First-principles data

A Ge dopant on an Al site paired with a C dopant on an O site in alpha-alumina [#167] (charge 0, spin 1/2, about C1 symmetry, nucleus: O with 3 Al at 1.87 to 1.99 Å and 1 Ge at 2.03 Å, 2.76 Å from the atom with the most spin) was studied in DD-PBE0 on HSE06 geometries, where its ¹⁷O Fermi contact term equals -7.40 MHz, its anisotropic part b of the ¹⁷O hyperfine interaction (A∥ = a_iso + 2b) equals -3.39 MHz, its quadrupolar coupling constant χ of oxygen-17 equals 2.99 MHz and its site spin magnetisation (Voronoi-cell integration) equals 0.019 electrons.